DFT results

SrHg (space group Pm-3m) / GGA-PBE / density of states within about 0.2 eV of the Fermi energy 0.687 states/eV per atom / average Fermi velocity 6.006 10⁵ m/s / ħω_p (directional average) 4.997 eV / direction-averaged ρλ 14.81 10⁻¹⁶ Ω m²